PtPd2Au (P4/mmm) was studied in HSE06, where its heat of formation equals -0.04 eV/atom.
Ti₃S₂O₄ (C2/m) was studied in TM (remark: doubtful: it includes the strain energy of another functional's geometry), where its heat of formation equals -2.44 eV/atom.
ordered Ga₀.₈Al₀.₂As₀.₂P₀.₈ (R3m) was studied in HSE06 (remark: doubtful: it includes the strain energy of another functional's geometry), where its heat of formation equals -0.54 eV/atom.
InGaSe₃ (P2₁/m) was studied in rVV10, where its heat of formation equals -0.43 eV/atom.
MgTaCu₂ (P4/mmm) was studied in LDA, where its heat of formation equals 0.04 eV/atom.
Within PET-MAD-S 1.6 (machine-learned potential), Al5PAs2Sb2 (R3m) is found to have a heat of formation of -0.44 eV/atom.
Within optB88-vdW, SnSeS₄ (P2/m) is found to have a heat of formation of -0.16 eV/atom.
Within r2SCAN, Rb₂CAs₂ (C2/m) is found to have a heat of formation of -0.14 eV/atom.